Relaxed structures from a DFT study of Cu on Si's site at the C core of the Frank partial of vacancy type in SiC (P63mc)

They can include metastable forms and reference structures, such as a clean host or a free molecule. Learned potentials proposed many of the starting structures, and made any amorphous part.

The defect in the dipole's cell (C360CuSi359, charge -1), relaxed in r2SCAN:
720
Lattice="15.9459 -19.0004 0.0069 16.0182 19.0004 0.1043 0 0 12.3107" pbc="T T T"
Si 21.26 -10.874 0.047
C 15.938 -9.072 0.032
C 14.204 -6.493 0.044
C 10.745 -3.744 0.044
C 21.253 -8.985 0.054
Si 19.474 -8.428 0.051
Si 24.799 -8.039 0.065
C 19.484 -6.54 0.071
Si 15.988 -5.93 0.064
Si 21.239 -5.862 0.075
C 16.041 -4.06 0.096
C 21.256 -3.996 0.093
Si 12.573 -3.352 0.086
Si 17.802 -3.436 0.105
C 17.883 -1.563 0.143
Si 16.143 -0.937 0.149
Si 21.362 -0.912 0.148
C 8.975 2.849 0.122
Si 10.721 3.736 0.143
Si 21.244 3.992 0.145
Si 16.028 4.056 0.144
C 10.684 5.599 0.112
Si 7.107 5.757 0.071
C 16.007 5.929 0.119
C 21.272 5.852 0.106
Si 12.451 6.37 0.113
Si 17.767 6.573 0.113
C 7.124 7.667 0.065
C 12.466 8.25 0.094
C 17.767 8.465 0.091
Si 10.658 8.681 0.085
Si 15.99 9.079 0.09
C 10.664 10.563 0.065
C 12.737 -1.527 0.159
Si 11.039 -0.889 0.192
C 11.047 0.903 0.24
C 16.127 0.929 0.18
Si 14.389 1.546 0.188
Si 19.538 1.552 0.216
C 14.29 3.406 0.15
C 19.489 3.423 0.151
C 21.274 0.917 0.3
Si 9.224 1.004 0.347
C 25.253 0.463 1.348
C 8.047 -3.383 1.378
Si 4.455 -2.259 1.448
Si 0.772 0.324 1.449
C 16.768 -16.748 1.489
C 18.609 -14.184 1.536
C 13.228 -14.038 1.509
Si 15.028 -13.488 1.524
C 15.04 -11.569 1.549
C 9.729 -11.103 1.519
Si 13.286 -10.826 1.539
C 7.947 -8.395 1.5
Si 11.519 -8.159 1.537
C 6.176 -5.676 1.481
Si 7.992 -5.256 1.451
C 2.62 -2.916 1.461
Si 24.23 -1.103 1.54
C 4.338 -0.393 1.455
Si 27.18 0.53 1.485
C 6.321 2.527 1.549
Si 2.656 2.887 1.498
Si 20.397 -13.489 1.559
C 20.394 -11.561 1.58
Si 18.603 -10.985 1.569
C 18.597 -9.086 1.584
C 13.27 -8.936 1.554
C 23.925 -8.742 1.603
Si 16.83 -8.453 1.578
Si 22.119 -8.3 1.599
C 16.849 -6.564 1.601
C 22.12 -6.432 1.611
C 11.533 -6.281 1.551
Si 18.613 -5.933 1.612
Si 13.349 -5.841 1.585
Si 23.868 -5.709 1.602
C 18.652 -4.061 1.638
C 13.415 -3.993 1.627
C 23.846 -3.889 1.599
Si 15.195 -3.421 1.641
Si 20.401 -3.402 1.64
Si 9.859 -3.062 1.579
Si 25.499 -2.977 1.594
C 29.105 -2.935 1.572
C 30.873 -0.306 1.551
C 27.358 2.52 1.569
Si 29.182 3.025 1.586
Si 7.997 3.339 1.636
Si 23.873 3.801 1.579
C 8.038 5.249 1.621
C 23.928 5.646 1.59
Si 25.75 6.001 1.605
Si 9.769 6.103 1.643
Si 20.411 6.511 1.643
C 9.798 7.987 1.626
Si 7.98 8.379 1.607
C 15.121 8.421 1.633
C 20.416 8.392 1.622
Si 23.992 8.72 1.609
Si 13.327 8.939 1.629
Si 18.655 9.082 1.626
C 13.319 10.839 1.609
C 18.643 10.98 1.609
Si 11.511 11.297 1.603
Si 22.204 11.418 1.604
Si 16.858 11.635 1.606
C 11.496 13.213 1.591
C 16.839 13.551 1.589
Si 13.217 14.087 1.584
Si 18.638 14.182 1.583
Si 14.968 16.755 1.564
C 15.294 -1.557 1.687
C 20.496 -1.541 1.681
C 10.046 -1.237 1.737
Si 13.567 -0.925 1.706
Si 18.737 -0.936 1.688
C 13.565 0.919 1.733
C 18.696 0.929 1.744
Si 16.958 1.562 1.72
C 11.672 3.311 1.689
C 16.893 3.438 1.687
C 22.088 3.361 1.688
Si 13.402 3.984 1.684
Si 18.637 4.057 1.685
C 13.367 5.836 1.657
C 18.637 5.933 1.656
Si 15.12 6.534 1.654
Cu 6.204 0.459 1.771
Si 11.819 1.494 1.769
C 8.84 -0.21 1.926
Si 22.166 1.516 1.878
C 7.534 -0.739 2.335
Si 24.473 1.276 2.834
Si 7.239 -2.564 2.865
Si 3.501 0.304 2.948
C 14.03 -16.691 3.018
Si 15.865 -16.096 3.031
Si 8.852 -7.862 3.04
C 8.847 -5.973 3.017
Si 5.325 -4.931 3.012
C 5.375 -2.982 2.979
C 1.656 -0.32 3
C 28.048 -0.271 3.048
C 3.558 2.261 3.034
Si 5.372 3.001 3.044
C 15.906 -14.168 3.06
Si 17.707 -13.547 3.077
Si 12.379 -13.3 3.051
C 17.714 -11.626 3.103
C 12.382 -11.387 3.074
Si 15.941 -10.967 3.093
Si 21.258 -10.872 3.13
Si 10.637 -10.575 3.062
C 15.937 -9.072 3.11
C 21.252 -8.984 3.134
C 10.605 -8.688 3.07
Si 14.181 -8.37 3.101
Si 19.473 -8.427 3.129
Si 24.799 -8.039 3.143
C 14.204 -6.493 3.123
C 19.484 -6.54 3.148
C 24.801 -6.168 3.14
Si 15.988 -5.93 3.142
Si 10.673 -5.592 3.09
Si 26.522 -5.269 3.137
C 10.733 -3.733 3.134
Si 22.994 -3.315 3.137
C 26.492 -3.34 3.131
Si 28.155 -2.335 3.106
C 23.158 -1.419 3.111
Si 29.948 0.355 3.087
C 24.692 3.093 3.097
Si 26.539 3.324 3.117
C 5.352 4.948 3.115
C 26.597 5.245 3.14
Si 7.105 5.764 3.146
Si 23.071 6.329 3.14
C 7.123 7.67 3.147
C 23.074 8.202 3.147
C 10.663 10.563 3.145
C 21.305 10.846 3.145
C 15.974 10.98 3.149
Si 14.174 11.551 3.144
Si 19.542 11.595 3.144
C 14.145 13.492 3.127
C 19.536 13.514 3.125
Si 15.928 14.189 3.123
C 15.893 16.115 3.107
Si 17.719 16.757 3.095
Si 21.239 -5.862 3.153
C 16.041 -4.06 3.175
C 21.257 -3.996 3.171
Si 17.802 -3.436 3.183
Si 12.565 -3.35 3.169
C 17.882 -1.563 3.222
C 12.714 -1.524 3.247
Si 16.141 -0.936 3.228
Si 21.362 -0.912 3.226
C 8.971 2.848 3.182
C 14.289 3.406 3.227
C 19.489 3.423 3.229
Si 10.717 3.733 3.215
Si 21.245 3.992 3.222
Si 16.027 4.055 3.222
C 10.683 5.598 3.187
C 16.007 5.929 3.196
C 21.272 5.852 3.184
Si 12.45 6.369 3.191
Si 17.767 6.573 3.191
C 12.466 8.249 3.172
C 17.767 8.465 3.168
Si 10.658 8.681 3.163
Si 21.32 8.959 3.157
Si 15.989 9.079 3.168
Si 11.004 -0.891 3.28
C 11.023 0.899 3.323
C 16.124 0.929 3.257
Si 14.385 1.546 3.264
Si 19.539 1.553 3.293
C 21.275 0.918 3.378
Si 9.19 0.992 3.403
Si 6.188 0.356 4.286
C 25.253 0.463 4.426
Si 7.983 -5.243 4.536
C 8.021 -3.353 4.471
C 2.627 -2.895 4.532
Si 4.46 -2.285 4.506
C 4.409 -0.336 4.49
Si 0.755 0.326 4.532
C 16.762 -16.747 4.571
C 18.604 -14.183 4.619
C 13.227 -14.038 4.587
Si 15.027 -13.488 4.602
Si 20.387 -13.478 4.647
C 15.04 -11.568 4.627
C 9.728 -11.103 4.597
Si 18.601 -10.982 4.65
Si 13.285 -10.826 4.617
C 13.269 -8.935 4.632
C 7.946 -8.394 4.579
Si 11.518 -8.156 4.616
C 11.532 -6.278 4.63
C 6.172 -5.676 4.558
Si 24.23 -1.103 4.618
C 30.865 -0.306 4.637
Si 27.179 0.53 4.564
C 6.297 2.357 4.588
C 27.358 2.52 4.648
Si 2.647 2.89 4.569
Si 14.965 16.755 4.642
C 20.39 -11.556 4.668
C 18.596 -9.084 4.663
C 23.926 -8.743 4.682
Si 16.83 -8.453 4.656
Si 22.119 -8.3 4.677
C 16.849 -6.564 4.678
C 22.121 -6.432 4.689
Si 18.614 -5.934 4.69
Si 13.348 -5.839 4.664
Si 23.868 -5.709 4.68
C 18.653 -4.061 4.716
C 13.413 -3.991 4.706
C 23.846 -3.889 4.677
Si 15.193 -3.421 4.719
Si 20.402 -3.402 4.718
Si 9.831 -3.031 4.668
Si 25.499 -2.977 4.672
C 29.104 -2.935 4.651
Si 29.181 3.025 4.664
Si 8.017 3.304 4.701
Si 23.873 3.801 4.656
C 8.021 5.22 4.694
C 23.928 5.646 4.668
C 13.367 5.836 4.734
C 18.637 5.933 4.733
Si 25.75 6.001 4.683
Si 9.769 6.092 4.718
Si 15.12 6.534 4.731
Si 20.411 6.511 4.72
C 9.794 7.98 4.704
Si 7.979 8.378 4.685
C 15.121 8.421 4.711
C 20.416 8.392 4.7
Si 23.992 8.72 4.687
Si 13.327 8.939 4.707
Si 18.654 9.082 4.703
C 13.319 10.839 4.687
C 18.643 10.98 4.686
Si 11.511 11.297 4.681
Si 22.203 11.417 4.681
Si 16.859 11.637 4.683
C 11.496 13.213 4.67
C 16.843 13.558 4.665
Si 13.217 14.087 4.662
Si 18.643 14.184 4.658
C 15.289 -1.556 4.764
C 20.496 -1.541 4.758
C 9.958 -1.195 4.841
Si 13.56 -0.922 4.783
Si 18.738 -0.935 4.765
C 13.56 0.921 4.808
C 18.696 0.929 4.821
Si 11.812 1.494 4.844
Si 16.958 1.563 4.796
C 11.67 3.311 4.764
C 16.893 3.439 4.764
C 22.088 3.361 4.766
Si 13.401 3.983 4.76
Si 18.637 4.057 4.763
C 8.758 -0.078 5.048
Si 22.166 1.516 4.956
C 7.282 -0.551 5.518
Si 7.184 -2.501 5.936
Si 24.473 1.276 5.911
Si 3.522 0.32 6.043
C 14.029 -16.691 6.098
Si 15.863 -16.095 6.112
C 15.904 -14.168 6.14
Si 12.378 -13.299 6.129
Si 10.635 -10.574 6.139
C 10.603 -8.686 6.147
Si 8.85 -7.857 6.117
C 8.843 -5.963 6.093
Si 5.32 -4.938 6.089
C 5.35 -2.99 6.052
C 1.687 -0.318 6.066
C 28.047 -0.271 6.129
C 3.562 2.254 6.11
Si 5.373 2.946 6.132
Si 17.704 -13.548 6.157
C 17.712 -11.628 6.182
C 12.381 -11.387 6.152
Si 15.94 -10.968 6.172
Si 21.26 -10.873 6.209
C 15.937 -9.072 6.188
C 21.254 -8.986 6.213
Si 14.182 -8.37 6.178
Si 19.474 -8.428 6.207
Si 24.799 -8.04 6.221
C 14.206 -6.493 6.2
C 19.485 -6.541 6.226
C 24.802 -6.168 6.218
Si 15.989 -5.93 6.219
Si 21.24 -5.862 6.23
Si 10.67 -5.582 6.165
Si 26.523 -5.269 6.215
C 21.257 -3.996 6.249
C 10.725 -3.719 6.207
Si 12.56 -3.345 6.245
Si 22.994 -3.315 6.215
C 26.492 -3.34 6.209
Si 28.156 -2.334 6.185
C 23.158 -1.419 6.188
Si 29.947 0.355 6.169
C 24.692 3.094 6.175
Si 26.539 3.324 6.196
C 5.364 4.902 6.176
C 26.596 5.245 6.218
Si 7.109 5.749 6.224
Si 23.07 6.329 6.218
C 7.123 7.659 6.222
C 12.466 8.25 6.25
C 23.073 8.201 6.224
C 17.767 8.466 6.246
Si 10.657 8.678 6.24
Si 21.32 8.959 6.235
Si 15.99 9.08 6.245
C 10.663 10.561 6.222
C 21.305 10.848 6.223
C 15.975 10.982 6.226
Si 14.175 11.552 6.222
Si 19.541 11.594 6.221
C 14.148 13.494 6.204
C 19.533 13.513 6.203
Si 15.931 14.191 6.201
C 15.9 16.119 6.184
Si 17.726 16.757 6.176
C 16.042 -4.06 6.252
Si 17.803 -3.436 6.26
C 17.882 -1.563 6.298
C 12.701 -1.518 6.321
Si 16.142 -0.935 6.303
Si 21.362 -0.912 6.303
C 16.125 0.93 6.332
Si 14.386 1.547 6.338
C 8.976 2.857 6.266
C 14.289 3.407 6.303
C 19.489 3.423 6.306
Si 10.723 3.737 6.293
Si 21.244 3.992 6.3
Si 16.027 4.056 6.299
C 10.683 5.598 6.264
C 16.007 5.929 6.274
C 21.271 5.852 6.261
Si 12.451 6.37 6.268
Si 17.767 6.573 6.268
Si 10.987 -0.882 6.358
C 11.038 0.908 6.411
Si 19.539 1.553 6.37
C 21.275 0.918 6.455
Si 9.217 1.012 6.499
Si 6.307 0.263 7.381
C 8.008 -3.316 7.54
C 4.468 -0.344 7.542
C 25.252 0.463 7.504
C 16.77 -16.748 7.649
C 6.171 -5.67 7.635
Si 7.979 -5.223 7.608
C 2.631 -2.895 7.613
Si 4.464 -2.295 7.591
Si 0.777 0.328 7.612
Si 27.178 0.531 7.643
C 18.608 -14.189 7.695
C 13.226 -14.038 7.665
Si 15.026 -13.487 7.681
Si 20.397 -13.502 7.722
C 15.038 -11.568 7.705
C 20.396 -11.574 7.74
C 9.728 -11.103 7.674
Si 18.604 -10.989 7.726
Si 13.284 -10.825 7.695
C 18.599 -9.089 7.74
C 13.269 -8.935 7.709
Si 16.832 -8.455 7.733
C 7.945 -8.394 7.654
Si 11.518 -8.155 7.691
C 11.532 -6.276 7.702
Si 13.349 -5.839 7.738
Si 9.827 -3.024 7.746
C 29.108 -2.934 7.728
Si 24.23 -1.103 7.696
C 30.88 -0.305 7.712
C 6.328 2.308 7.651
C 27.358 2.521 7.726
Si 2.651 2.887 7.655
Si 29.181 3.026 7.743
Si 23.872 3.801 7.734
C 23.928 5.646 7.745
C 11.497 13.213 7.747
C 16.844 13.559 7.744
Si 13.219 14.088 7.74
Si 18.645 14.182 7.739
Si 14.972 16.757 7.721
C 23.926 -8.745 7.759
Si 22.12 -8.3 7.755
C 16.851 -6.566 7.755
C 22.121 -6.432 7.767
Si 18.615 -5.934 7.767
Si 23.868 -5.709 7.758
C 18.654 -4.061 7.793
C 13.414 -3.99 7.777
C 23.846 -3.888 7.754
Si 15.194 -3.42 7.793
Si 20.402 -3.402 7.795
Si 25.499 -2.976 7.75
C 15.292 -1.556 7.837
C 20.496 -1.541 7.835
Si 18.738 -0.935 7.841
Si 8.027 3.302 7.784
C 11.674 3.314 7.843
C 16.892 3.439 7.841
C 22.087 3.361 7.844
Si 13.404 3.986 7.838
Si 18.637 4.057 7.84
C 8.023 5.216 7.775
C 13.368 5.838 7.811
C 18.637 5.933 7.811
Si 25.75 6.001 7.76
Si 9.77 6.092 7.797
Si 15.121 6.535 7.809
Si 20.411 6.511 7.798
C 9.795 7.978 7.782
Si 7.979 8.374 7.763
C 15.122 8.422 7.788
C 20.416 8.393 7.777
Si 23.991 8.721 7.764
Si 13.327 8.939 7.785
Si 18.654 9.082 7.781
C 13.32 10.84 7.764
C 18.643 10.98 7.764
Si 11.511 11.297 7.759
Si 22.205 11.42 7.759
Si 16.86 11.638 7.762
C 9.969 -1.193 7.93
Si 13.564 -0.921 7.854
C 13.572 0.922 7.885
C 18.696 0.929 7.897
Si 11.83 1.499 7.924
Si 16.958 1.563 7.872
Si 22.165 1.516 8.034
C 8.772 -0.097 8.154
C 7.314 -0.573 8.664
Si 24.472 1.277 8.989
C 5.358 -2.99 9.136
Si 7.199 -2.501 9.051
C 1.714 -0.319 9.14
Si 3.565 0.315 9.129
C 14.032 -16.69 9.174
Si 15.867 -16.096 9.191
C 15.906 -14.169 9.216
Si 17.706 -13.551 9.236
Si 12.378 -13.299 9.207
C 12.381 -11.387 9.229
Si 15.94 -10.968 9.248
Si 10.636 -10.574 9.216
C 10.604 -8.687 9.223
Si 8.851 -7.858 9.19
C 8.846 -5.966 9.161
Si 10.673 -5.587 9.238
Si 5.324 -4.936 9.171
C 28.05 -0.27 9.204
Si 29.952 0.356 9.244
C 3.578 2.247 9.187
Si 5.393 2.92 9.214
C 5.374 4.885 9.249
C 17.713 -11.63 9.257
Si 21.261 -10.875 9.283
C 15.938 -9.073 9.265
C 21.255 -8.987 9.288
Si 14.182 -8.37 9.254
Si 19.475 -8.429 9.285
Si 24.799 -8.04 9.298
C 14.206 -6.493 9.275
C 19.485 -6.541 9.304
C 24.802 -6.168 9.295
Si 15.989 -5.931 9.296
Si 21.239 -5.862 9.308
Si 26.523 -5.269 9.292
C 16.043 -4.06 9.327
C 21.257 -3.996 9.326
C 10.734 -3.727 9.276
Si 17.803 -3.436 9.337
Si 12.567 -3.348 9.318
Si 22.994 -3.315 9.292
C 26.493 -3.339 9.286
Si 28.157 -2.333 9.262
C 23.157 -1.419 9.266
C 24.692 3.094 9.252
Si 26.538 3.324 9.273
C 26.596 5.246 9.296
C 10.684 5.6 9.343
Si 7.111 5.746 9.305
C 21.271 5.852 9.339
Si 23.07 6.329 9.295
Si 12.453 6.371 9.347
Si 17.767 6.574 9.346
C 7.124 7.657 9.3
C 23.073 8.201 9.301
C 12.466 8.25 9.327
C 17.767 8.466 9.324
Si 10.657 8.678 9.319
Si 21.32 8.96 9.312
Si 15.99 9.08 9.323
C 10.663 10.561 9.299
C 21.306 10.849 9.3
C 15.975 10.983 9.304
Si 14.176 11.553 9.3
Si 19.542 11.595 9.3
C 14.149 13.495 9.282
C 19.535 13.514 9.282
Si 15.933 14.192 9.281
C 15.904 16.12 9.263
Si 17.735 16.757 9.26
C 17.884 -1.563 9.374
C 12.721 -1.522 9.393
Si 11.016 -0.885 9.433
Si 16.145 -0.936 9.378
Si 21.361 -0.912 9.381
C 16.129 0.929 9.41
Si 14.392 1.547 9.417
Si 19.538 1.553 9.448
C 8.982 2.856 9.35
C 14.291 3.407 9.382
C 19.488 3.423 9.384
Si 10.728 3.74 9.374
Si 21.244 3.992 9.378
Si 16.028 4.056 9.377
C 16.007 5.93 9.352
C 11.06 0.907 9.487
C 21.274 0.917 9.533
Si 9.248 1.017 9.581
C 8.034 -3.362 10.62
C 4.492 -0.345 10.647
Si 6.318 0.277 10.564
C 25.253 0.463 10.581
C 16.775 -16.748 10.723
C 13.227 -14.038 10.742
C 7.946 -8.394 10.73
C 6.175 -5.673 10.715
Si 7.989 -5.243 10.684
C 2.637 -2.892 10.694
Si 4.478 -2.291 10.682
Si 0.782 0.325 10.688
Si 27.18 0.531 10.719
Si 2.664 2.881 10.741
C 18.61 -14.191 10.769
Si 15.027 -13.488 10.758
Si 20.397 -13.497 10.794
C 15.039 -11.569 10.782
C 20.394 -11.567 10.809
C 9.728 -11.103 10.752
Si 18.604 -10.987 10.801
Si 13.285 -10.826 10.772
C 18.598 -9.087 10.817
C 13.27 -8.936 10.786
C 23.926 -8.744 10.835
Si 16.831 -8.454 10.811
Si 22.12 -8.3 10.832
Si 11.519 -8.158 10.767
C 16.849 -6.565 10.833
C 22.121 -6.432 10.844
C 11.534 -6.281 10.778
Si 18.614 -5.934 10.845
Si 13.35 -5.841 10.815
Si 23.868 -5.709 10.835
C 23.846 -3.888 10.832
Si 9.848 -3.052 10.821
Si 25.499 -2.976 10.827
C 29.108 -2.934 10.805
Si 24.23 -1.103 10.773
C 30.88 -0.304 10.783
C 6.336 2.311 10.753
C 27.358 2.521 10.803
Si 29.181 3.026 10.82
Si 23.872 3.801 10.812
C 23.928 5.646 10.823
Si 25.75 6.001 10.838
Si 7.979 8.377 10.84
Si 23.992 8.721 10.841
C 13.319 10.84 10.842
C 18.644 10.98 10.842
Si 11.511 11.298 10.836
Si 22.204 11.42 10.838
Si 16.861 11.638 10.84
C 11.497 13.213 10.824
C 16.846 13.56 10.822
Si 13.219 14.088 10.818
Si 18.647 14.185 10.82
Si 14.972 16.757 10.799
C 18.653 -4.061 10.871
C 13.418 -3.993 10.853
Si 15.197 -3.421 10.87
Si 20.401 -3.402 10.873
C 15.299 -1.557 10.914
C 20.496 -1.541 10.914
Si 13.575 -0.923 10.931
Si 18.737 -0.936 10.92
Si 8.026 3.301 10.872
C 11.675 3.316 10.924
C 16.892 3.438 10.92
C 22.087 3.361 10.921
Si 13.405 3.986 10.917
Si 18.637 4.057 10.918
C 8.024 5.217 10.855
C 13.368 5.838 10.89
C 18.637 5.933 10.889
Si 9.77 6.092 10.877
Si 15.121 6.535 10.887
Si 20.411 6.511 10.876
C 9.795 7.979 10.86
C 15.122 8.421 10.866
C 20.416 8.393 10.855
Si 13.327 8.939 10.862
Si 18.655 9.082 10.859
C 10.027 -1.225 10.994
C 13.577 0.921 10.964
C 18.696 0.929 10.976
Si 11.837 1.501 11.004
Si 16.958 1.562 10.952
Si 22.165 1.516 11.111
C 8.816 -0.203 11.199
C 7.466 -0.724 11.554
Si 7.219 -2.519 12.115
Si 24.473 1.276 12.067
C 14.032 -16.691 12.249
C 8.852 -5.979 12.241
C 5.367 -2.984 12.22
C 1.695 -0.319 12.21
Si 3.574 0.307 12.249
Si 15.868 -16.097 12.265
C 15.907 -14.168 12.292
Si 17.709 -13.549 12.31
Si 12.378 -13.3 12.284
C 17.714 -11.628 12.333
C 12.382 -11.388 12.307
Si 15.941 -10.968 12.326
Si 10.637 -10.576 12.294
C 10.606 -8.689 12.301
Si 14.182 -8.37 12.333
Si 8.853 -7.865 12.269
Si 10.678 -5.598 12.317
Si 5.326 -4.927 12.25
Si 28.157 -2.334 12.339
C 23.157 -1.419 12.344
C 28.049 -0.27 12.28
Si 29.952 0.355 12.318
C 3.581 2.251 12.273
Si 5.401 2.938 12.327
C 24.692 3.094 12.33
C 5.365 4.919 12.315
C 15.899 16.118 12.339
Si 17.731 16.759 12.34
C 24.801 -6.168 12.373
Si 26.523 -5.269 12.37
Si 22.994 -3.315 12.37
C 26.492 -3.34 12.363
Si 26.539 3.324 12.35
C 26.597 5.245 12.373
Si 23.071 6.33 12.373
C 23.074 8.202 12.379
Si 21.32 8.959 12.39
C 21.306 10.847 12.378
C 15.974 10.981 12.381
Si 14.175 11.552 12.377
Si 19.543 11.596 12.378
C 14.147 13.493 12.359
C 19.538 13.514 12.36
Si 15.931 14.191 12.358
